Calculated properties

compound	space group	case	theory	remark	Ag impurity formation energy, referenced to bulk Ag and N<sub>2</sub> [eV]
NTi	Fm-3m, cubic	Ag on the N site	optB86b-vdW on r2SCAN geometries	not checked against measurements	8.58